Calculated properties

r2SCAN+rVV10 and r2SCAN predicts that AgCuAl₂Te₄ (space group I4̄) has a maximum e33 over all directions of 0.03 C/m², a maximum longitudinal piezoelectric coefficient d33* of 0.5 pC/N, a max. shear d coefficient of 1.5 pC/N, a magnitude of the hydrostatic piezoelectric coefficient dh of 0.0 pC/N, a longitudinal piezoelectric g constant maximised over direction of 5.9 mV m/N and a maximum k_t² of 0.0 %.